Computed values

| Compound | Symmetry | System | observed | Method | Result |
|---|---|---|---|---|---|
| PdFeTe2 | Pc, No. 7 | - | - | r²SCAN | magnetic moment per atom 0.0 μ_B/atom |
| RhMg | P21, No. 4 | spin polarisation off | - | r²SCAN | formation energy from the elements -0.3 eV per atom |
| BeFe3Zr3Si2 | P-62m, No. 189 | double counting: fixed, bands: r2scan, kelvin: 600 | - | r2SCAN+DMFT at 600 K with a fixed double counting, paramagnetic | gap in the paramagnetic DMFT spectral function 0.0 eV |
| CrYC2 | P63/mmc, No. 194 | - | - | r²SCAN | bulk modulus B 158 GPa |
| β-boric oxide | Cmc21, No. 36 | - | B2O3 (α, hexagonal, P3121): band gap 9.0 eV | r2SCANh | calculated band gap E_g 10.4 eV |
| CrMn2SbS6 | P-1, No. 2 | - | - | r2SCAN+rVV10 | max. atomic moment 3.98 μB; saturation magnetization 0.00 T; ferromagnetic stabilization energy relative to the lowest competing magnetic order -28 meV per magnetic atom |
| AlMoO3(PO4) | P1 | - | - | r2SCAN+rVV10 | average volume per atom 14 A^3/atom |
| NbO(SeO3)F | P1 | - | - | r2SCAN+rVV10 | magnetic moment per atom 0.0 μ_B/atom |
| TlGeTe | R-3m, No. 166 | - | - | r2SCAN+rVV10 | average volume per atom 32 A^3/atom |
| B3NO6 | C2, No. 5 | start: HSE06 | - | GW (G0W0 from HSE06) | calculated band gap E_g 6.7 eV |
| CrAlZn3N4 | R3m, No. 160 | - | - | r²SCAN | average volume per atom 12 A^3/atom |
| Co2Ti3VP6O24 | R3, No. 146 | - | - | r2SCAN+U | crystal density 3.35 g cm⁻³; decomposition energy ΔE_d (compound minus competing phases) 16 meV per atom |